Computed values

Calculations on CaPd6Bi [Cmmm, #65] (Cmmm-ordered) with r2SCAN meta-GGA yield a formation energy of -0.41 eV/atom.
With PET-OMat-S (machine-learned potential), we obtain for PbCd4Se2Te3 [I-4m2, #119] a formation energy of -0.45 eV/atom.
With DFT (PBEsol), we obtain for BaCuAsF [P4/nmm, #129] a formation energy of -1.78 eV/atom.
Calculations on C14H4I6N4 [P-1, #2] with r²SCAN+D3(BJ)-ATM+SOC yield a formation energy of 0.11 eV/atom.
With r2SCAN meta-GGA, we obtain for Fe5RhPt2 [I4/mmm] (remark: doubtful: it includes the strain energy of another functional's geometry) a formation energy of -0.17 eV/atom.
With r2SCAN meta-GGA, we obtain for Sc2TiGe [Cmcm, #63] a formation energy of -0.50 eV/atom.
With PET-OMat-S (machine-learned potential), we obtain for KNiSbBr2Cl4 [C2, #5] a formation energy of -1.12 eV/atom.
With DFT (PBEsol), we obtain for Hf2Nb2WC5 [R3m] (R3m order with 30% unlike pairs) a formation energy of -0.66 eV/atom.